First-principles data

Formula	Space group	System	Functional	Result
hexagonal gallium nitride	P63mc	Na substituting for Ga at an undissociated basal screw dislocation, Burgers vector 1/3⟨11-20⟩, line along ⟨11-20⟩, core structure: shuffle set, in the middle of a six-membered ring, one defect per 12.7 Å of line	r²SCAN	distance between sodium and its closest atom in the bulk, charge -2 2.20 angstrom; net charge on the sodium atom from Löwdin population analysis, for the bulk defect with total charge -2 0.80 e
cubic silicon carbide	F-43m	Na interstitial at the C-core 90° Shockley partial dislocation, Burgers vector 1/6⟨112⟩, line along ⟨110⟩, glide plane (111), core structure: glide set, with the double-period reconstruction, one defect per 12.3 Å of line	r²SCAN	distance between sodium and its closest atom in the bulk, charge +1 1.99 angstrom; net charge on the sodium atom from Löwdin population analysis, for the bulk defect with total charge +1 0.80 e